[DFT (PBEsol)] Hf4AgCu in C2/m: E_f = -0.13 eV/atom
[DFT (PBE)] Mg2LiPd3In2 in P-4m2: E_f = -0.59 eV/atom
[DFT (PBE)] Mg3Se2Te in P-3m1: E_f = -1.07 eV/atom
[SevenNet-0 (machine-learned potential)] ZrGeO4 in Cmmm: E_f = -2.43 eV/atom
[rev-vdW-DF2] Ge2BiAsTe5 in P3m1: E_f = -0.10 eV/atom
[rev-vdW-DF2] Pd3In4Sn in P4mm (remark: doubtful: it includes the strain energy of another functional's geometry): E_f = -0.25 eV/atom
[DFT (PBE)] PdNiGe in Amm2: E_f = -0.39 eV/atom
[AM05] Ga5P3As2 in R3m (remark: doubtful: it includes the strain energy of another functional's geometry): E_f = -0.36 eV/atom
[PBE+U] Pb3Mn2O6 in R-3c: E_f = -1.60 eV/atom
[PET-MAD-S 1.6 (machine-learned potential)] GaAs in P4/mmm: E_f = 0.31 eV/atom [lab value: GaAs (F-43m): formation enthalpy = -71 kJ/mol, or -0.368 eV/atom (298 K)]
[DFT (PBE)] Ti4Co7Ge6 in Im-3m (remark: doubtful: it includes the strain energy of another functional's geometry): E_f = -0.47 eV/atom
[DFT (PBE)] W3VS2Se6 in Pm (remark: doubtful: it includes the strain energy of another functional's geometry): E_f = -0.60 eV/atom